Simulation summary

Compound; Symmetry; Case; Functional; Remark; Result
lithium peroxide (Li2O2); P-62m; point defect F_O, Wyckoff site 4h, x = 1/3, y = 2/3, z = 0.19; r2SCAN with HSE06 band edges; further charges may be stable; "0–0 transition energy for electron capture starting from charge state 0 2.90 eV; relaxation energy for electron capture in charge state 0 1.68 eV; average vibrational quantum for electron capture by a centre of charge 0 89 meV; S (Huang–Rhys, lower bound) for e⁻ capture at q = 0 18.8; classical nonradiative multiphonon (NMP) barrier for electron capture in charge state 0 0.22 eV; luminescence band maximum for radiative capture of an electron by the defect with charge 0 1.22 eV"
La2(SeO3)3; Pnma; Zr on La's site; r2SCAN with HSE06 band edges; -; "E_ZPL (hole capture, initial charge -1) 2.63 eV; E_rel (h⁺ capture at q = -1) 0.98 eV; mean phonon energy of the q → q + 1 hole-capture transition with q = -1 56 meV; classical barrier height Eb for nonradiative h⁺ capture at q = -1 0.69 eV; luminescence peak if a centre of charge -1 captures a hole radiatively 1.64 eV; emission FWHM at room temperature for hole capture in charge state -1 0.62 eV"